DFT results

GFN1-xTB (tight binding) gives ordered GaP0.2As0.8 (I-4m2) a stiffness matrix element C44 of 38.71 GPa, a Poisson's ratio (Voigt–Reuss–Hill average) of 0.276, a H_V (empirical estimate) of 4.645 GPa, a polycrystalline longitudinal sound velocity of 4.572 km s⁻¹, a transverse sound velocity v_t of the polycrystalline aggregate of 2.542 km s⁻¹ and a Debye temperature (elastic) of 293.4 K.